Calculations on LaCsGeS4 (P21) with DFT-PBE yield a magnetic moment per atom of 0.00 Bohr magnetons per atom.

Calculations on OsTa2 (I4/mmm) with DFT-PBE yield a magnetic moment per atom of 0.00 Bohr magnetons per atom.

With r2SCAN+rVV10, we obtain for Na2(OH)2·3H2O (Cmm2) a magnetic moment per atom of 0.00 Bohr magnetons per atom.

With DFT-r2SCAN, we obtain for Sn3NiZr5 (P63/mcm) a magnetic moment per atom of 0.00 Bohr magnetons per atom.

Calculations on Li7N2Br (Cmmm) with r2SCAN+rVV10 yield a magnetic moment per atom of 0.00 Bohr magnetons per atom.

Calculations on SnAg2Te3 (Imm2) with DFT-HSE06 yield a magnetic moment per atom of 0.00 Bohr magnetons per atom.

Calculations on Cu3Fe6Mn5 (P4mm) with DFT-r2SCAN (remark: the magnetic order is undecided) yield a magnetic moment per atom of 1.08 Bohr magnetons per atom.

With DFT-r2SCAN, we obtain for RuCoMnSc (F-43m) a magnetic moment per atom of 0.00 Bohr magnetons per atom.

Calculations on Ni2MnNaP2 (P-3m1) with DFT-r2SCAN yield a magnetic moment per atom of 0.00 Bohr magnetons per atom.

With DFT-r2SCAN, we obtain for CoP4 (P21/c) a magnetic moment per atom of 0.00 Bohr magnetons per atom.

With r2SCAN+rVV10, we obtain for Na2Ti3Br8 (R3m) a magnetic moment per atom of 0.00 Bohr magnetons per atom.

Calculations on ZnFe(CO3)2 (R-3) with r2SCAN+U yield a magnetic moment per atom of 0.00 Bohr magnetons per atom.

With DFT-PBE, we obtain for CuH4TeO6 (C2) a magnetic moment per atom of 0.00 Bohr magnetons per atom.

With r2SCAN+U, we obtain for Cs3FeO3 (C2/m) a magnetic moment per atom of 0.00 Bohr magnetons per atom.

Calculations on Mg3GeSe4 (I4/mmm) with r2SCAN+rVV10 yield a magnetic moment per atom of 0.00 Bohr magnetons per atom.

With DFT-r2SCAN, we obtain for Ca2K3H7 (I4/mmm) a magnetic moment per atom of 0.00 Bohr magnetons per atom.

Calculations on VLi2O2F (C2/m) with r2SCAN+U yield a magnetic moment per atom of 0.00 Bohr magnetons per atom.

Calculations on AgI (F-43m) with r2SCAN+rVV10 yield a magnetic moment per atom of 0.00 Bohr magnetons per atom.

With r2SCAN+U+rVV10, we obtain for Mn2TbSmO6 (Pmc21) (remark: 4f moments left out) a magnetic moment per atom of 0.80 Bohr magnetons per atom.

With r2SCANh, we obtain for defect chalcopyrite Ga2ZnS4 a magnetic moment per atom of 0.00 Bohr magnetons per atom.

With DFT-r2SCAN, we obtain for Ni2Lu3SrGe6 (P6/mmm) a magnetic moment per atom of 0.00 Bohr magnetons per atom.

With DFT-r2SCAN, we obtain for NbCuLi3O5 (P-1) (remark: the magnetic order is undecided) a magnetic moment per atom of 0.00 Bohr magnetons per atom.

With DFT-PBE, we obtain for Tl10SeI8 (P31m) a magnetic moment per atom of 0.00 Bohr magnetons per atom.

Calculations on ordered K0.75Li2.25Bi (Pm-3m) with r2SCAN+rVV10 yield a magnetic moment per atom of 0.00 Bohr magnetons per atom.

With DFT-r2SCAN, we obtain for VKCl3 (P63/mmc) a magnetic moment per atom of 0.00 Bohr magnetons per atom.

Calculations on TaSe3 (P21/m) with r2SCAN+rVV10 yield a magnetic moment per atom of 0.00 Bohr magnetons per atom.

With DFT-r2SCAN, we obtain for HfCsF5 (Pnma) a magnetic moment per atom of 0.00 Bohr magnetons per atom.

Calculations on Li4BN2I (I41/amd) with DFT-r2SCAN yield a magnetic moment per atom of 0.00 Bohr magnetons per atom.

Calculations on GaFePbO4 (C2) with r2SCAN+U yield a magnetic moment per atom of 0.00 Bohr magnetons per atom.

With DFT-r2SCAN, we obtain for Ni2BaO2 (I41/amd) a magnetic moment per atom of 0.40 Bohr magnetons per atom.

With DFT-r2SCAN, we obtain for ordered Hf0.5Zr0.5O2 (R-3m) a magnetic moment per atom of 0.00 Bohr magnetons per atom.

Calculations on OsB3 (P-6m2) with DFT-r2SCAN yield a magnetic moment per atom of 0.00 Bohr magnetons per atom.